Calculated properties

B2 Fe1 Zr2 in P4/mbm, +3.6% shear strain between [001] and [100]
functional: MS2
calculated band gap Eg: 0.00 eV

Cd1 O8 Sn1 W2 in P2
functional: HSE06@PBE
calculated band gap Eg: 2.59 eV

Ag1 Li1 S1 in Cmcm
functional: DFT-PBEsol
ρ: 4.407 g/cc
average nearest-neighbor distance: 2.394 Å
lattice parameter b: 6.495 Å
unit-cell parameter c: 7.377 Å

Ag1 Br6 Cs2 Y1 in Fm-3m
functional: DFT-PBEsol
ρ: 4.581 g/cc
average nearest-neighbor distance: 2.994 Å
unit-cell parameter a: 11.10 Å
average distance from the Ag site to its 6 nearest neighbors: 2.789 Å

As1 Ba1 P1 Sr2 in P4mm
functional: DFT-PBE
remark: doubtful
ε∞ (isotropic average): 6.590
mean long-wavelength refractive index: 2.567

Hf1 O12 Pb4 Sn2 Zr1 in Amm2, -0.5% biaxial strain in the (100) plane
functional: DFT-r2SCAN
remark: doubtful: it includes the strain energy of another functional's geometry
strain energy per atom: 1.180 meV/atom

Mg1 O6 Sn5 in Pm
functional: PBE+D3(BJ)
electron band mass: 0.39 m₀

I6 Pb2 Rb1 Tl1 in P4/mmm
functional: PET-MAD-S 1.6 (machine-learned potential)
remark: without LO-TO splitting
maximum zone-center phonon frequency (no LO-TO splitting): 127 cm^-1

Ag1 Al1 Ni2 in Fm-3m
functional: DFT-PBEsol
volume per atom: 12.6 Å^3/atom

Co1 Si1 Ti1 in P-62m, -0.5% biaxial strain in the (0001) plane
functional: DFT-PBE
volume per atom: 12.9 Å^3/atom

C5 Si4 Ta1 in Imm2
functional: AM05
remark: doubtful: it includes the strain energy of another functional's geometry
formation energy per atom: -0.02 eV/atom

Mo1 Re1 S8 W2 in P3m1
functional: DFT (LDA)
remark: doubtful: it includes the strain energy of another functional's geometry
formation energy per atom: -0.88 eV/atom